DFT results

KPtGa2 [P-3m1]
functional: r2SCAN+rVV10
incompressibility: 23 GPa

tetragonal Ag1 K1 Li1 Sb1 Se4 [#82]
functional: r2SCAN+rVV10
incompressibility: 28 GPa